Computed values

r2SCAN meta-GGA predicts that a Ga atom (bonded to 4 O; 3.80 Å from the defect) at an O vacancy (charge +2; the missing O was bonded to 1 In, 1 Ga and 1 Zn; nearest metals Zn at 2.0 Å, In at 2.3 Å, Ga at 2.9 Å, Zn at 3.2 Å and Ga at 3.3 Å) in low-density non-crystalline InGaZnO4 (mass density 4.75 g/cm³) (remark: not checked against measurements; a learned potential made the glass; without the cell's charged background, about 0.2 eV higher per unit of positive charge; with the core hole its sign may differ) has an initial-state Ga 1s binding-energy shift (relative to its element's mean in the defect-free film) of 0.22 eV and an initial-state Ga 1s binding-energy shift (relative to the same atom without the defect) of 0.16 eV.